MnRuO4 [P2/c] / r2SCAN+U / calculated band gap: 0.00 eV